- La,F-codoped monoclinic Hf0.5Zr0.5O2 (P21/c) with La on 3.12% of cation sites and F on 1.56% of anion sites, fully relaxed, single Zr16Hf15LaO63F SQS: LDA (remark: not checked against measurements) shortest pseudocubic lattice parameter 5.092 Å, intermediate pseudo-cubic cell parameter 5.178 Å, largest of the three pseudocubic cell lengths 5.241 Å
- Mg-doped tetragonal (P42/nmc) ZrO2 with Mg on 6.25% of cation sites and compensating vacancies on 3.12% of O sites, in-plane lattice fixed to the polar phase's (001) plane at -2% biaxial strain, most stable orientation of this phase, one Zr30Mg2O62 special quasirandom structure: r²SCAN+rVV10 (remark: not checked against measurements) shortest pseudocubic lattice parameter 4.966 Å, intermediate pseudo-cubic cell parameter 5.134 Å, largest of the three pseudocubic cell lengths 5.181 Å
- Yb-doped antipolar orthorhombic Pbca HfO2 with 6.25% Yb on the cation sites and 1.56% charge-compensating O vacancies on the O sites, fully relaxed, single Hf30Yb2O63 SQS: r²SCAN+rVV10 (remark: not checked against measurements) shortest pseudocubic lattice parameter 5.004 Å, intermediate pseudo-cubic cell parameter 5.073 Å, largest of the three pseudocubic cell lengths 5.230 Å
- Sn-doped m-ZrO2 (P21/c), 25 cat% Sn, fully relaxed, single Zr24Sn8O64 SQS: r²SCAN+rVV10 (remark: not checked against measurements) shortest pseudocubic lattice parameter 5.117 Å, intermediate pseudo-cubic cell parameter 5.147 Å, largest of the three pseudocubic cell lengths 5.402 Å
- monoclinic ZrO2 (P21/c), on a (101) polar-phase template at +2% epitaxial strain, each phase in its own minimum-energy orientation: r²SCAN+rVV10 (remark: not checked against measurements) shortest pseudocubic lattice parameter 5.038 Å, intermediate pseudo-cubic cell parameter 5.121 Å, largest of the three pseudocubic cell lengths 5.162 Å
- monoclinic HfO2 of space group P21/c doped with Al (6.25% of cation sites) and Ce (3.12% of cation sites), compensated by vacancies on 1.56% of O sites, fully relaxed, single Hf29Al2CeO63 SQS: HSE06 (remark: not checked against measurements) shortest pseudocubic lattice parameter 5.126 Å, intermediate pseudo-cubic cell parameter 5.155 Å, largest of the three pseudocubic cell lengths 5.288 Å
- monoclinic (P21/c) ZrO2 with Sc on 6.25% of the cation sites and compensating vacancies on 1.56% of the O sites, clamped to the polar phase's (111) plane at -1% biaxial strain, in its own lowest orientation, one quasi-random Zr30Sc2O63 cell: PBEsol (remark: not checked against measurements; the monoclinic phase is strongly distorted) shortest pseudocubic lattice parameter 5.068 Å, intermediate pseudo-cubic cell parameter 5.169 Å, largest of the three pseudocubic cell lengths 5.360 Å
- (Gd,Ta)-codoped HfO2 in the non-polar Pbcn phase, with Gd on 6.25% and Ta on 6.25% of cation sites, fully relaxed, single Hf28Gd2Ta2O64 SQS: PBEsol (remark: not checked against measurements) shortest pseudocubic lattice parameter 4.931 Å, intermediate pseudo-cubic cell parameter 5.205 Å, largest of the three pseudocubic cell lengths 5.716 Å
- monoclinic (P21/c) ZrO2 with Ga on 12.5% of the cation sites and compensating vacancies on 3.12% of the O sites, clamped to the polar phase's (001) plane at -2% biaxial strain, in its own lowest orientation, one quasi-random Zr28Ga4O62 cell: PBEsol (remark: not checked against measurements) shortest pseudocubic lattice parameter 4.936 Å, intermediate pseudo-cubic cell parameter 5.144 Å, largest of the three pseudocubic cell lengths 5.316 Å
- monoclinic ZrO2 (P21/c) with 3.12% of its metal sites occupied by Sn and 3.12% of its O sites empty, the vacancies being uncompensated, fully relaxed, single Zr31SnO62 SQS: HSE06 (remark: not checked against measurements) shortest pseudocubic lattice parameter 5.147 Å, intermediate pseudo-cubic cell parameter 5.181 Å, largest of the three pseudocubic cell lengths 5.337 Å
- aluminum-doped o-HfO2 (Pbcn), dopant content 6.25% of cation sites, compensating oxygen-vacancy content 1.56% of oxygen sites, in-plane lattice fixed to the polar phase's (001) plane at -2% biaxial strain, most stable orientation of this phase, one Hf30Al2O63 special quasirandom structure: r²SCAN+rVV10 (remark: not checked against measurements) shortest pseudocubic lattice parameter 4.898 Å, intermediate pseudo-cubic cell parameter 5.118 Å, largest of the three pseudocubic cell lengths 5.662 Å
- Sc-doped tetragonal (P42/nmc) Hf0.5Zr0.5O2 with Sc on 6.25% of cation sites and compensating vacancies on 1.56% of O sites, in-plane lattice fixed to the polar phase's (001) plane at 0% biaxial strain, most stable orientation of this phase, one Hf15Zr15Sc2O63 special quasirandom structure: r²SCAN (remark: not checked against measurements) shortest pseudocubic lattice parameter 5.051 Å, intermediate pseudo-cubic cell parameter 5.076 Å, largest of the three pseudocubic cell lengths 5.257 Å
- monoclinic P21/c ZrO2 with 9.38% cation-site Ca doping and 4.69% of O sites vacant for charge compensation, fully relaxed, single Zr29Ca3O61 SQS: PBEsol (remark: not checked against measurements) shortest pseudocubic lattice parameter 5.169 Å, intermediate pseudo-cubic cell parameter 5.195 Å, largest of the three pseudocubic cell lengths 5.320 Å
- aluminum-doped o-HfO2 (Pbcn), dopant content 6.25% of cation sites, compensating oxygen-vacancy content 1.56% of oxygen sites, fully relaxed, single Hf30Al2O63 SQS: r²SCAN (remark: not checked against measurements) shortest pseudocubic lattice parameter 4.889 Å, intermediate pseudo-cubic cell parameter 5.193 Å, largest of the three pseudocubic cell lengths 5.697 Å
- antipolar o-Hf0.75Zr0.25O2 (Pbca) with uncompensated V_O on 3.12% of O sites, fully relaxed, single Hf24Zr8O62 SQS: LDA (remark: not checked against measurements) shortest pseudocubic lattice parameter 4.959 Å, intermediate pseudo-cubic cell parameter 4.988 Å, largest of the three pseudocubic cell lengths 5.185 Å
- monoclinic Hf0.5Zr0.5O2 of space group P21/c doped with La (12.5% of cation sites) and Si (6.25% of cation sites), compensated by vacancies on 3.12% of O sites, fully relaxed, single Hf13Zr13La4Si2O62 SQS: PBEsol (remark: not checked against measurements) shortest pseudocubic lattice parameter 5.202 Å, intermediate pseudo-cubic cell parameter 5.231 Å, largest of the three pseudocubic cell lengths 5.332 Å
- tetragonal (P42/nmc) Hf0.5Zr0.5O2 with Ca on 3.12% of the cation sites and compensating vacancies on 1.56% of the O sites, clamped to the polar phase's (001) plane at -2% biaxial strain, in its own lowest orientation, one quasi-random Zr16Hf15CaO63 cell: r²SCAN+rVV10 (remark: not checked against measurements) shortest pseudocubic lattice parameter 4.944 Å, intermediate pseudo-cubic cell parameter 5.148 Å, largest of the three pseudocubic cell lengths 5.201 Å
- antipolar orthorhombic (Pbca) Hf0.5Zr0.5O2 doped with 6.25 cat.% Ti, in-plane lattice fixed to the polar phase's (001) plane at +1% biaxial strain, most stable orientation of this phase, one Hf15Zr15Ti2O64 special quasirandom structure: LDA (remark: not checked against measurements) shortest pseudocubic lattice parameter 4.910 Å, intermediate pseudo-cubic cell parameter 5.026 Å, largest of the three pseudocubic cell lengths 5.237 Å
- m-HfO2 (P21/c) with 12.5 cat.% Ce filling consecutive cation layers one by one along the polar phase's a axis, Hf28Ce4O64 supercell, zero stress: PBEsol shortest pseudocubic lattice parameter 5.157 Å, intermediate pseudo-cubic cell parameter 5.215 Å, largest of the three pseudocubic cell lengths 5.311 Å
- antipolar orthorhombic Hf0.5Zr0.5O2 (space group Pbca) in which yttrium and gallium substitute for 6.25% and 6.25% of the cations, respectively, and 3.12% of the oxygen sites are left empty to compensate, fully relaxed, single Hf14Zr14Y2Ga2O62 SQS: LDA (remark: not checked against measurements) shortest pseudocubic lattice parameter 4.984 Å, intermediate pseudo-cubic cell parameter 5.043 Å, largest of the three pseudocubic cell lengths 5.185 Å
- HfO2:Ce (Pca2₁, Ce on 6.25% of cation sites), in-plane lattice fixed to the polar phase's (001) plane at -2% biaxial strain, most stable orientation of this phase, one Hf30Ce2O64 special quasirandom structure: r²SCAN+rVV10 (remark: not checked against measurements) shortest pseudocubic lattice parameter 4.945 Å, intermediate pseudo-cubic cell parameter 5.147 Å, largest of the three pseudocubic cell lengths 5.271 Å
- antipolar orthorhombic (Pbca) HfO2 doped with 6.25 cat.% Si, in-plane lattice fixed to the polar phase's (111) plane at +2% biaxial strain, most stable orientation of this phase, one Hf30Si2O64 special quasirandom structure: LDA (remark: not checked against measurements) shortest pseudocubic lattice parameter 4.992 Å, intermediate pseudo-cubic cell parameter 5.025 Å, largest of the three pseudocubic cell lengths 5.189 Å
- antipolar orthorhombic (Pbca) Hf0.5Zr0.5O2, clamped to the polar phase's (111) plane at +1% biaxial strain, in its own lowest orientation, one quasi-random Hf16Zr16O64 cell: r²SCAN (remark: not checked against measurements) shortest pseudocubic lattice parameter 5.057 Å, intermediate pseudo-cubic cell parameter 5.099 Å, largest of the three pseudocubic cell lengths 5.276 Å
- indium-doped o-HfO2 (Pbcn), dopant content 18.8% of cation sites, compensating oxygen-vacancy content 4.69% of oxygen sites, fully relaxed, single Hf26In6O61 SQS: r²SCAN (remark: not checked against measurements) shortest pseudocubic lattice parameter 4.931 Å, intermediate pseudo-cubic cell parameter 5.260 Å, largest of the three pseudocubic cell lengths 5.724 Å
- polar o-ZrO2 with 3.12% of the cations replaced by Sr and 1.56% of the O sites left vacant as compensation, in-plane lattice fixed to the polar phase's (001) plane at -1% biaxial strain, most stable orientation of this phase, one Zr31SrO63 special quasirandom structure: r²SCAN (remark: not checked against measurements) shortest pseudocubic lattice parameter 5.027 Å, intermediate pseudo-cubic cell parameter 5.153 Å, largest of the three pseudocubic cell lengths 5.244 Å
- monoclinic (P21/c) ZrO2 with Se on 6.25% of the anion sites, Zr32O60Se4 supercell, zero stress: HSE06 (remark: not checked against measurements) shortest pseudocubic lattice parameter 5.257 Å, intermediate pseudo-cubic cell parameter 5.282 Å, largest of the three pseudocubic cell lengths 5.285 Å
- titanium-doped tetragonal-phase HfO2 (P42/nmc), doping level 6.25% of cation sites, in-plane lattice fixed to the polar phase's (001) plane at 0% biaxial strain, most stable orientation of this phase, one Hf30Ti2O64 special quasirandom structure: r²SCAN+rVV10 (remark: not checked against measurements; the tetragonal cell is distorted, and is tetragonal only on average) shortest pseudocubic lattice parameter 4.999 Å, intermediate pseudo-cubic cell parameter 5.073 Å, largest of the three pseudocubic cell lengths 5.222 Å
- Hf0.5Zr0.5O2 in the tetragonal P42/nmc phase with 12.5% yttrium and 6.25% tungsten substitution on the cation sublattice, fully relaxed, single Hf13Zr13Y4W2O64 SQS: r²SCAN+rVV10 (remark: not checked against measurements; the tetragonal cell is distorted, and is tetragonal only on average) shortest pseudocubic lattice parameter 5.079 Å, intermediate pseudo-cubic cell parameter 5.127 Å, largest of the three pseudocubic cell lengths 5.263 Å
- tetragonal (P42/nmc) Hf0.5Zr0.5O2 with Lu on 6.25% of the cation sites and compensating vacancies on 1.56% of the O sites, clamped to the polar phase's (001) plane at -2% biaxial strain, in its own lowest orientation, one quasi-random Hf15Zr15Lu2O63 cell: LDA (remark: not checked against measurements) shortest pseudocubic lattice parameter 4.907 Å, intermediate pseudo-cubic cell parameter 5.066 Å, largest of the three pseudocubic cell lengths 5.097 Å
- monoclinic (P21/c) HfO2 with Sr on 6.25% of the cation sites and compensating vacancies on 3.12% of the O sites, with the dopants filling adjacent cation planes in turn, normal to the polar phase's b axis, stress-free, Hf30Sr2O62 cell: HSE06 (remark: not checked against measurements) shortest pseudocubic lattice parameter 5.138 Å, intermediate pseudo-cubic cell parameter 5.231 Å, largest of the three pseudocubic cell lengths 5.328 Å
- polar o-Hf0.5Zr0.5O2 with 3.12% of the cations replaced by Mg and 1.56% of the O sites left vacant as compensation, in-plane lattice fixed to the polar phase's (111) plane at 0% biaxial strain, most stable orientation of this phase, one Zr16Hf15MgO63 special quasirandom structure: r²SCAN+rVV10 (remark: not checked against measurements) shortest pseudocubic lattice parameter 5.046 Å, intermediate pseudo-cubic cell parameter 5.072 Å, largest of the three pseudocubic cell lengths 5.242 Å
- monoclinic P21/c Hf0.5Zr0.5O2 with 9.38% cation-site Be doping and 4.69% of O sites vacant for charge compensation, fully relaxed, single Zr15Hf14Be3O61 SQS: r²SCAN (remark: not checked against measurements) shortest pseudocubic lattice parameter 5.142 Å, intermediate pseudo-cubic cell parameter 5.168 Å, largest of the three pseudocubic cell lengths 5.321 Å